First-principles data

| crystal | case | theory | remark | C_Q(¹⁷O) [MHz] |
|---|---|---|---|---|
| amorphous InGaZnO4 with a low mass density of 4.75 g cm⁻³ | O atom (bonded to 1 Ga and 2 Zn at 1.81 to 1.98 Å), defect-free, quenched sample 1 | LAK on r2SCAN geometries | such values missed their lab check; a learned potential made the glass | 4.77 |